DFT results

- V_O defect in the interface region of a-Al2O3 on a-SiO2, 1.7 Å from interface 1 in a-SiO2, coordinated by 2 Si: TASK (remark: one site in one model; not converged with the cell's size; the same calculation in HSE06 missed its lab check) thermodynamic transition level ε(+2/0) relative to the valence band maximum of amorphous Al2O3 2.07 eV
- V_O defect in the interface region of a-Al2O3 on a-In3GaZn2O8, 1.2 Å from interface 1 in a-Al2O3, coordinated by 3 Al: HSE06 (remark: one site in one model; one charge is only metastable; not converged with the cell's size; a lower structure may be missing; this method missed its lab check) thermodynamic transition level ε(+2/0) relative to the valence band maximum of amorphous Al2O3 4.06 eV, EC − Et (+2/0, a-Al2O3) 1.37 eV